amorphous oxide of In and Zn in the atomic ratio 1:3, O atom (bonded to 2 In and 2 Zn; 3.89 Å from the defect) at an O vacancy holding two H (charge +2; as one H on metal and a hydroxyl; the missing O was bonded to 1 In and 3 Zn; nearest metals Zn at 2.0 Å, Zn at 2.3 Å, Zn at 2.4 Å, In at 2.4 Å and Zn at 3.2 Å) by r2SCAN (remark: such values missed their lab check; a learned potential made the glass) -> oxygen-17 quadrupolar coupling C_Q 3.69 MHz, η$_Q$ 0.49
Mo(111) slab with a CHC adsorbate layer, A = 1.2 nm² by rev-vdW-DF2 (remark: lies above a mixture of thinner and denser layers in rev-vdW-DF2) -> adlayer formation energy per adsorbate at 11.6/nm², with gaseous CH$_4$ and H$_2$ as reference states 2.67 eV
amorphous indium gallium zinc oxide with an atomic ratio of In:Ga:Zn = 1:1:2, O atom (neighbours Ga at 1.83 Å (which has 4 O), Zn at 1.87 Å (4 O), Zn at 1.93 Å (4 O)), no defects, quench #4 by LAK ΔSCF on r²SCAN geometries (remark: not checked against measurements; a learned potential made the glass) -> O 1s XPS binding energy shift vs. the mean over O atoms in the defect-free film 0.03 eV
one Cl$_2$ molecule on free-standing single-layer graphene with one O-substituted nanopore (six C atoms of one ring removed, 6 edge C → O), in its well within the opening by r²SCAN+rVV10 -> distance between the center of mass and the sheet midplane 0.01 Å, in-plane distance from the molecule's centre of mass to the defect centre 0.00 Å, acute angle between the molecule's axis and the sheet's normal 0 degrees, net charge of the molecule from Bader analysis 0.02 e, minimum molecule–sheet distance d(Cl_mol–O_sheet) 3.01 Å, Cl-Cl bond length in the molecule 1.977 Å
a single Ir adatom on bare TiC(100) by r²SCAN+rVV10 (remark: this method missed its lab check on barriers) -> hopping barrier along the easiest diffusion direction 0.364 eV
amorphous indium gallium zinc oxide with an atomic ratio of In:Ga:Zn = 3:1:2, In atom (bonded to 6 O; 2.92 Å from the defect) at interstitial H (charge +1; as a hydroxyl; nearest metals In at 2.6 Å, In at 2.7 Å, In at 2.8 Å, Ga at 2.8 Å and In at 2.9 Å) by r2SCAN (remark: not checked against measurements; a learned potential made the glass; without the cell's charged background, about 0.2 eV higher per unit of positive charge; with the core hole its sign may differ) -> initial-state chemical shift of the In 1s binding energy from its mean in the defect-free film -0.61 eV, initial-state chemical shift of the In 1s XPS binding energy from the same atom's defect-free value 0.05 eV
gas-phase dissociation MoMe(CO) → Mo(CO) + CH3 by r²SCAN-D4//ωB97X-D3(BJ) (remark: not checked against measurements) -> BDE at 0 K 2.41 eV
the gas-phase dissociative ionization e⁻ + SnH3(NiPr2) → SnH2(NiPr2)⁺ + H + 2 e⁻ by PBE0-D3(BJ)//ωB97X-D3(BJ) (remark: not checked against measurements) -> thermochemical threshold at 0 K 9.21 eV
dissociative attachment process e + MnOCl$_2$ → O⁻ + MnCl$_2$ in the gas phase by B2GP-PLYP-D3(BJ)//ωB97X-D3(BJ) (remark: not checked against measurements; spin-contaminated) -> thermochemical threshold at 0 K 0.21 eV
amorphous HfO2 with 6.7 OH per nm², tetrakis(dimethylamido)hafnium adsorbed on a full inhibitor layer of butylamine (bound by BuNH2 + OH* → C4H10N* + H2O; 4.2 per nm²), less one molecule per cell,, 1.19 nm² cell by transition-state theory on ωB97M-V//r²SCAN+rVV10 (remark: not checked against measurements; one patch of a glass that a learned potential made; the adsorbed precursor has a lower state, perhaps behind a barrier; with estimated vibrations) -> k$_B$ T² d ln k$_{des}$/dT for molecular desorption at 250 °C 0.85 eV, log10 of the first-order rate constant for molecular desorption in s⁻¹ at 150 °C 8.9, log10 of the first-order rate constant for molecular desorption in s⁻¹ at 250 °C 10.9, log10 of the first-order rate constant for molecular desorption in s⁻¹ at 350 °C 12.2
α-cristobalite SiO$_2$(101) with single silanols (one OH per surface Si) at 4.9 per nm², reaction O-Mo(NMe2)3* + H2O → O-Mo(NMe2)2(OH)* + HNMe2 (co-reactant's ligand exchange; following O-H* + Mo(NMe2)4 → O-Mo(NMe2)3* + HNMe2; the grafted Mo is bonded to one O of the surface), surface supercell of 1.63 nm² by rev-vdW-DF2//r²SCAN+rVV10 (remark: not checked against measurements) -> adsorption energy before reaction (negative if bound) -0.60 eV, net reaction energy including product desorption, from separated reactants to separated products 0.18 eV
monoclinic ZrO$_2$, space group P21/c, with Si on 6.25% and Ti on 6.25% of cation sites, relaxed lattice parameters and positions (zero stress), one Zr$_{28}$Si$_2$Ti$_2$O$_{64}$ SQS, no configurational averaging by r2SCAN (remark: not checked against measurements; the monoclinic phase is strongly distorted) -> ε$_∞$ (mean) 4.84
PtAl [P213], free-standing 2.19 nm thick (100) film, 18 atomic layers, both faces Al/Pt-terminated and cut 0.92 Å above the next Al/Pt layer, 300 K, current along the more conductive in-plane <100> axis by r2SCAN (remark: not checked against measurements) -> ballistic conductance per unit width 5.52 G₀/nm, Sharvin conductance per unit area 0.195 ×10¹⁵ S/m², (G$_{bal}$/A)/(G$_{bal}$/A)_bulk 0.963, CRTA conductivity divided by the bulk value at identical τ 0.994
gaseous CFI, name: fluoroiodomethylene by r²SCAN-D4//ωB97X-D3(BJ) -> first adiabatic ionization energy 9.11 eV
bond-breaking step that turns adsorbed Si$_3$H$_8$ into adsorbed SiH$_3$SiH$_2$SiH$_2$ plus hydrogen adatom on Ni/Si-terminated NiSi(111) by rev-vdW-DF2 -> TS Si···H distance (bond cleavage) 1.88 Å, magnitude of the TS imaginary frequency with the slab atoms held fixed 371 cm⁻¹, total net Bader charge of the adsorbed species in the TS geometry -0.23 e, ZPE correction to E$_a$,fwd -0.05 eV
La/Ta co-substituted Pca2₁ HfO$_2$ (La on 6.25% of cation sites, Ta on 6.25% of cation sites), (001)-oriented film, ε = +2% (biaxial), one Hf$_{28}$La$_2$Ta$_2$O$_{64}$ special quasirandom structure, monodomain, x1 along the long cell axis, x3 along P referenced to fluorite by r²SCAN+rVV10 (remark: not checked against measurements) -> C$_{11}$ 202 GPa, C$_{22}$ 358 GPa, C$_{33}$ 343 GPa, C$_{23}$ 106 GPa, C$_{13}$ 53 GPa, C$_{12}$ 59 GPa